DFT results

Crystal, Space group, Theory, Remark, Total-energy difference E − E_P63mc [meV/atom]
CaAuAs, I41md, DFT-HSE06, doubtful: it includes the strain energy of another functional's geometry, 81.97
barium palladium oxide (BaPdO3), No. 194, rSCAN, doubtful: it includes the strain energy of another functional's geometry, 10.02